Computed values

compound & symmetry & system & theory & remark & result \\
\hline
TaSn₂/In₂AsP(001) stack & - & - & r2SCAN & - & interface energy 0.70 J/m² \\
Y₆IrBr₁₀ & P1̄ & iridium-193 Mössbauer spectra & r²SCAN+rVV10 & - & quadrupole splitting (Ir) 7.85 mm/s; field gradient Vzz (Ir) 50.8 ×10²¹ V/m²; field gradient's asymmetry (Ir) 0.08 \\
Ca4SiN4 & P21/c & holes & r²SCAN + spin-orbit coupling & The holes are so heavy that they may hop rather than move in bands, which the calculation assumes & highest power factor over relaxation time (300 K) 6.9 ×10¹⁰ W/(m K² s); highest power factor over relaxation time (600 K) 8.8 ×10¹⁰ W/(m K² s); highest power factor over relaxation time (900 K) 9.2 ×10¹⁰ W/(m K² s) \\
Co3Sc on amorphous SiO2 & - & - & r2SCAN & a learned potential made the glass & unrelaxed work of separation 1.993 J/m² \\
Mg₃MoN₄ & Pmn2₁ & substitutional O on the N site, 4b (0.23, 0.68, 0.6), μ_i set by the competing phases the host would decompose into & r²SCAN with HSE06 band edges & further charges may be stable & formation energy with Fermi level at valence band top (charge +1) -1.01 eV \\
ScIr₂Al & P4/mmm & iridium-193 Mössbauer spectra & r2SCAN & - & quadrupole splitting (Ir) -1.44 mm/s; field gradient Vzz (Ir) -9.34 ×10²¹ V/m²; field gradient's asymmetry (Ir) 0.08 \\
scheelite-type SrMoO4 & I41/a & Nb on Mo's site, in the growth that favours it most & r²SCAN with HSE06 band edges & further charges may be stable & formation energy with Fermi level at valence band top (charge 0) 1.77 eV; formation energy with Fermi level at valence band top (charge -1) 3.50 eV \\
kiddcreekite (Cu₆SnWS₈) & - & neutral Sn-site vacancy, Sn-rich limit & r2SCAN & - & unrelaxed formation energy 4.40 eV \\
SmPdIn & P6̄2m & - & r2SCAN & - & lowest plasmon 11.92 eV; width of hyperbolic range 0.00 eV \\
RbCr(SO4)2 & P-3 & at 300 K & r²SCAN+U & - & median lifetime (heat carriers along the worst direction) 6.1 ps \\
LiScO₂ (lithium scandium oxide) & I4₁/amd & substitutional Cl on the O site, in the growth regime where the defect forms most readily & r²SCAN with HSE06 band edges & further charges may be stable & formation energy with Fermi level in mid gap 0.47 eV \\
In₂(CN₂)₃ & R3̄c & substitutional Al on the In site, assuming phase equilibrium with the bulk decomposition products & r²SCAN with HSE06 band edges & - & formation energy with Fermi level at valence band top (charge 0) 0.69 eV \\
InGaO3 & R-3 & interstitial O, in the growth that favours it most & r²SCAN with HSE06 band edges & - & formation energy with Fermi level at valence band top (charge +3) 0.93 eV \\
ZrWMn & Imma & - & r2SCAN & - & Curie Weiss temperature 78 K \\
Y₃Ir₂Ge₂ & Pbcm & - & r2SCAN & - & field gradient Vzz (Ir) 29.1 ×10²¹ V/m²; field gradient's asymmetry (Ir) 0.18; quadrupole coupling size (Ir) 573 MHz; highest NQR line (Ir) 288 MHz \\
FeAs₄ & C2/m & - & HSE06 + spin-orbit coupling & - & undoped conductivity over relaxation time (300 K) 4.9e-06 ×10¹⁸ per Ω m s \\
Ca₄P₂O(001) (I4/mmm)/lead sulfide (100) (Fm3̄m) interface & - & - & r²SCAN+rVV10 with HSE06 band edges & this method missed its lab check & conduction offset (film less substrate) 0.99 eV \\
Fe₂Te & P3̄m1 & - & r²SCAN + spin-orbit coupling & - & magnetic anisotropy constant 6.20 MJ/m³; magnetic anisotropy energy 1.1 meV per magnetic atom; magnetic anisotropy field 13 T; magnetic hardness parameter 2.36; bound on the energy product 278 kJ/m³ \\
LaCuSe2 & P21/c & interstitial H & HSE06 & - & transition level above valence band (+1/-1) 0.75 eV; transition level below conduction band (+1/-1) 0.97 eV \\
ruthenium(0001)/1L indium monoselenide contact & - & - & r²SCAN+rVV10 & - & change of vacuum level on adding the sheet -0.593 eV \\
La₄NiIr₂ & C2/m & - & r2SCAN & - & field gradient Vzz (Ir) -26.4 ×10²¹ V/m²; field gradient's asymmetry (Ir) 0.12 \\
BaSr3Ga & C2/m & - & r2SCAN & - & quadrupole coupling size (Ga) 26.8 MHz; highest NQR line (Ga) 13.7 MHz \\
VP₄ (vanadium tetraphosphide) & C2/c & - & r2SCAN & - & elastic constant (C13) 10.4 GPa; elastic constant (C23) -18.3 GPa; elastic constant (C33) 145 GPa \\
BiZrIrO₆ & P3̄1c & - & r2SCAN & - & field gradient Vzz (Ir) 9.71 ×10²¹ V/m²; field gradient's asymmetry (Ir) 0.00; quadrupole coupling size (Ir) 192 MHz; highest NQR line (Ir) 95.8 MHz \\
Ti₃V₃Pd₂ & R32 & - & r²SCAN + spin-orbit coupling & - & orbital moments (spins along c, V) -0.017 μB \\
SrCaAu4 & P6/mmm & 197Au Mössbauer spectrum & r2SCAN & - & quadrupole splitting (Au) 2.58 mm/s; field gradient Vzz (Au) 24.3 ×10²¹ V/m²; field gradient's asymmetry (Au) 0.00 \\
Cd3(AsO4)2 & P21/c & W on As's site, site 4e at 0.39 0.09 0.19, in the growth that favours it most & r²SCAN with HSE06 band edges & - & formation energy with Fermi level at valence band top (charge +1) -2.23 eV; formation energy with Fermi level at valence band top (charge 0) 1.23 eV; formation energy with Fermi level at valence band top (charge -1) 4.82 eV \\
SiAs₄Te₇ & P3̄m1 & - & HSE06 + spin-orbit coupling & - & undoped conductivity over relaxation time (300 K) 0.13 ×10¹⁸ per Ω m s; undoped conductivity over relaxation time (600 K) 2.1 ×10¹⁸ per Ω m s; undoped conductivity over relaxation time (900 K) 6.5 ×10¹⁸ per Ω m s \\
Cu2InIrO6 & C2/c & 193Ir Mössbauer spectrum & r2SCAN & - & quadrupole splitting (Ir) 2.13 mm/s; field gradient Vzz (Ir) 12.7 ×10²¹ V/m²; field gradient's asymmetry (Ir) 0.75 \\
Ag₂GeSe₂S & Cmc2₁ & - & GW (G₀W₀@r²SCAN) & - & calculated least direct gap 1.49 eV; calculated band gap with spin-orbit coupling 1.26 eV; calculated least direct gap with spin-orbit coupling 1.46 eV \\
BaB₂S₃O₁₃ & Pnma & - & r2SCAN & - & rms displacement at 298 K (Ba, a) 0.088 Å; rms displacement at 298 K (Ba, b) 0.098 Å; rms displacement at 298 K (Ba, c) 0.089 Å; rms displacement at 298 K (B, a) 0.090 Å; rms displacement at 298 K (B, b) 0.102 Å; rms displacement at 298 K (B, c) 0.082 Å \\
Ba₂RuIrGe₂ & P4̄m2 & - & r²SCAN+rVV10 & - & field gradient Vzz (Ru) 3.31 ×10²¹ V/m² \\